DFT results

## orthorhombic Sr2SnO4 (No. 64), Cr incorporated on the Sn sublattice
HSE06 results
(2+/+) double donor level above the valence band: 0.21 eV
(2+/+) double donor level below the conduction band: 4.40 eV
(+/0) donor level above the valence band: 1.09 eV
donor ionization energy (+/0): 3.51 eV
acceptor ionization energy (0/-): 2.06 eV
(0/-) acceptor level below the conduction band: 2.55 eV

## YxLa1−xOF (x = 0.738) (No. 129), random mixed crystal
HSE06 results
calculated E_g (with SOC): 6.28 eV